Calculated properties

At the r2SCAN level, wurtzite GaN with 6.25% Mg and 2.08% W on the cation sublattice (σ = 0, single SQS configuration, Ga44Mg3WN48) (remark: not checked against measurements) shows a cell length a of 3.202 Å and a c of 5.196 Å.

According to rev-vdW-DF2//r2SCAN+rVV10, RuO4 adsorbed on a full inhibitor layer of HCOOH (bound by HCOOH + OH* → CHO2* + H2O; 4.1 per nm²) on amorphous SiO2 with 4.1 OH/nm² (supercell area of 1.45 nm²) (remark: not checked against measurements; one patch of a glass that a learned potential made; the slab has a lower form) has a molecular adsorption energy (negative if bound) of -0.49 eV.

At the r2SCAN+rVV10 level, a superlattice built from repeated rutile TiO2/SiO2 (110) bilayers (1 and 1 cation planes in turn, stress-free, space group Pmm2, the ideal rutile cell's axes a ≤ b) (remark: not checked against measurements) shows an a-axis length of 4.421 Å, a cell length b of 4.421 Å, a lattice constant c of 2.797 Å, a volume per formula unit of 27.34 Å^3 and a max. cell-angle deviation from 90° of 0.2 degrees.

According to r2SCAN, a Zn atom (bonded to 4 O; 3.81 Å from the defect) at interstitial H (charge -1; as H on metal; nearest metals Zn at 1.6 Å, In at 2.5 Å, Zn at 2.7 Å, Zn at 3.0 Å and In at 3.1 Å) in low-density non-crystalline InGaZnO4 (mass density 4.75 g/cm³) (remark: not checked against measurements; a learned potential made the glass; usually not the lowest form at this charge; includes a lasting rearrangement of the glass; without the cell's charged background, about 0.2 eV higher per unit of positive charge; with the core hole its sign may differ) has an initial-state chemical shift of the Zn 1s binding energy from its mean in the defect-free film of -0.31 eV and an initial-state Zn 1s core-level binding energy shift relative to the same atom in the defect-free structure of 0.04 eV.

According to PBE0-D3(BJ)//ωB97X-D3(BJ), the gas-phase ion-pair formation e⁻ + TeCl(OiPr) → Te(OiPr)⁺ + Cl⁻ + e⁻ (remark: not checked against measurements) has a thermochemical onset at 0 K of 7.23 eV.

According to transition-state theory on ωB97M-V//PBE0-D3(BJ), the gas-phase reaction Te(OiPr)2 → TeH(OiPr) + Me2CO (remark: not checked against measurements) has a log10 k_uni (s⁻¹) in the high-pressure limit at 200 °C of -6.9, a log10 k_uni (s⁻¹) in the high-pressure limit at 300 °C of -3.3 and a log10 k_uni (s⁻¹) in the high-pressure limit at 400 °C of -0.8.

At the r2SCAN ΔSCF on r2SCAN+rVV10 geometries level, an I atom (bonded to Zr; accepting 2 H bonds from O; one of 4 alike) of intact adsorbed ZrI4 on hydroxylated α-Al2O3(0001), with 15.3 bridging OH per nm² (coverage 0.73 per nm²) (remark: its lab check passed, but had no case like this) shows an I 3d5/2 core ionization energy (relative to the vacuum level of the surface with no adsorbate, calibrated using one experimental peak) of 622.86 eV.

At the PBEsol + Landauer transport level, the Ti-terminated C49 TiSi2(010) / 7 atomic planes of N-terminated rock-salt TiN(111) / Ti-terminated C49 TiSi2(010) junction (listed bottom to top, 3:5:3 surface-cell match, strain ≤ 2.2%, close-packed rows parallel) (remark: the same calculation in r2SCAN missed its lab check on sharp joins of pure metals; an idealized interface; may not be converged; a lower structure may exist) shows an area-specific resistance of 10.7 fΩ m², an electron reflection coefficient R (mean) of 71.3 % and a Landauer conductance per unit area of 0.06646 ×10¹⁵ S/m².

At the r2SCAN+rVV10//rev-vdW-DF2 level, Ta(CH3O)5(NH3) adsorbed on the N termination of epsilon-TaN(10-11) (remark: the same calculation in rev-vdW-DF2 missed its lab check) shows a formation energy w.r.t. Ta(s) + CH4(g) + H2O(g) + NH3(g) + H2(g) of -3.26 eV.

According to r2SCAN, bulk InP (F-43m) in which 3.12% of the indium sites are occupied by carbon (impurity density 6.1×10²⁰ cm⁻³) (periodic array of neutral dopants, at the undoped r2SCAN+rVV10 lattice, site symmetry 3m, no spin-orbit coupling) (remark: not checked against measurements; another form is close in energy, and other methods may prefer it) has an E_V(doped) − E_V(undoped) with the host cores aligned of 0.029 eV, a valence-band-edge spectral weight after doping of 81 %, a carbon character of the valence band edge of 2.4 %, a VB edge exchange splitting (minority spin minus majority spin) of -0.082 eV, a ΔE_CBM (doped minus undoped, host cores aligned) of -0.279 eV and a CBM spectral weight of 61 %.

According to harmonic transition-state theory on r2SCAN+rVV10//rev-vdW-DF2, decomposition of adsorbed RuCl2(CO)2 to adsorbed RuCl2(CO) and adsorbed CO on Ru(0001) with 9.8 preadsorbed O atoms per nm² (A = 1.02 nm²) (remark: the same calculation in rev-vdW-DF2 missed its lab check on clean surfaces' barriers; the layer rearranges into a higher form than its reference, and a lower one may exist; the barrier may be too high, as the path starts above the reactants' lowest state) has a 300 °C reverse rate constant per site at unit coverages, log10(k/s⁻¹) of 0.0.

At the r2SCAN-D4//ωB97X-D3(BJ) level, the dissociative (e,2e) reaction of gas-phase PF2Br leading to neutral PFBr and the F⁺ ion (remark: not checked against measurements) shows a thermochemical onset at 0 K of 22.68 eV.

According to r2SCAN, a Si dangling bond (backed by two Si and one O) with added F near the interface of SiO2 on Si(001) (model 3) (0.8 Å from interface 2 on the Si side) (remark: one site in one model; the site was built around H, so may be tight; a lower structure may be missing; not checked against measurements) has an energy released on binding a free F atom, with the defect in charge state 0 both before and after of 5.84 eV, a binding energy E_b with respect to a free F atom (E_F at the Si VBM, E_b > 0 if bound) of 5.56 eV, an E_b vs. free F atom (E_F at Si midgap, positive if bound) of 5.84 eV and an energy required to remove F as a free atom with E_F at the bottom of the Si conduction band of 5.84 eV.

At the r2SCAN+rVV10 level, oxygen-deficient, strontium-doped ZrO2 in the polar Pca21 structure (compensating vacancies on 3.12% of O sites, dopants on 6.25% of cation sites and filling adjacent cation layers one by one along the c axis) (Zr30Sr2O62 supercell, cell shape and volume relaxed to zero stress) (remark: not checked against measurements) shows a mean electronic dielectric constant of 4.92.

According to rev-vdW-DF2, an ordered monolayer of the phosphonic acid C11H25O3P (R-PO(OH)2 → RPO3H* + ½ H2, R = undecyl) on bare Co(0001) (3.81 molecules per nm², 1 per cell) has a gauche defect count of the molecular tails of 0 per cell, an average number of bonds to the surface of 3 per molecule and an average length of the bonds between the molecule's oxygen and surface cobalt of 2.12 Å.

According to B2GP-PLYP-D3(BJ)//ωB97X-D3(BJ), gaseous MoOBr4 (name: tetrabromooxomolybdenum) (remark: not checked against measurements) has a vertical ionization energy of 9.80 eV, an adiabatic ionisation potential (AIP) for forming the rearranged cation of 9.09 eV, an E(neutral) − E(anion) with both at the neutral equilibrium geometry of 3.96 eV, an adiabatic EA of 4.20 eV and a vertical detachment energy of the anion of 4.22 eV.